DFT results

clean (110) facet of W, tetrakis(dimethylamido)zirconium adsorbed on a full inhibitor layer of bis(dimethylamino)dimethylsilane (bound by SiMe2(NMe2)2 → SiC4H12N* + C2H6N*; 1.3 per nm²), less one molecule per cell,, slab cell with a surface area of 1.48 nm² by r2SCAN+rVV10 (remark: its electronic state is in doubt) -> shortest Zr–W distance between the molecule and the surface (Zr in the molecule, W in the surface) 3.20 Å, shortest N–W distance between the molecule and the surface (N in the molecule, W in the surface) 2.23 Å, h(Zr) of the precursor above the uppermost heavy atom of the unperturbed layer -0.7 Å, Bader net charge of the adsorbate -0.26 e
O vacancy with added NH near the interface of amorphous Al2O3 on amorphous InGaZnO4, d_int = 0.4 Å (in a-Al2O3, from interface #2) by HSE (remark: one site in one model; the passivant doesn't stay bonded at the defect; this method missed its lab check) -> isotropic 14N hyperfine parameter at the most spin-polarized atom in charge state +1 20.1 MHz
amorphous ternary oxide containing indium and zinc in a mole ratio of 1 to 2, In atom (with a share of the trapped electrons; neighbours O at 2.08, 2.09 and 2.14 Å; nearest metal Zn at 2.77 Å; 1.24 Å from the defect) at an O vacancy (charge 0; the missing O was bonded to 3 In and 1 Zn; nearest metals In at 1.2 Å, Zn at 2.1 Å, In at 2.3 Å, In at 3.1 Å and In at 3.2 Å) by HSE06 ΔSCF on r2SCAN geometries (remark: not checked against measurements; a learned potential made the glass; the structure isn't a minimum in HSE06) -> In 3d core-level shift (CLS) from the mean In binding energy in the pristine film -0.58 eV
bare Co(0001), ordered monolayer of the thiol C8H18S (R-SH → RS* + ½ H2, R = octyl), 5.44 molecules per nm², 2 per cell by r2SCAN+rVV10 on rev-vdW-DF2 geometries (remark: not checked against measurements; uncertain by about 0.2 μB) -> spin moment of the ferromagnetic slab after coating minus that before 0.0 μB per molecule